DFT results

| Formula | Symmetry | Theory | Result | observed |
|---|---|---|---|---|
| trigonal Pd₉Ag₂Au | No. 164 | r²SCAN+SOC | mean density of states in a window of roughly ±0.4 eV centred on E_F 1.017 states/eV per atom; formation energy referenced to the Pm3̄m phases of Pd₃Ag and Pd₃Au -3.038 meV per atom | - |
| tetragonal CrSb₂ | No. 140 | r2SCAN | mean density of states in a window of roughly ±0.4 eV centred on E_F 0.583 states/eV per atom; spin polarization near E_F 21.47 %; largest local magnetic moment (spin contribution) 3.561 μB | CrSb2 (phase not stated): ordered moment = 1.94 μB (for Cr, 4 K, neutron diffraction) |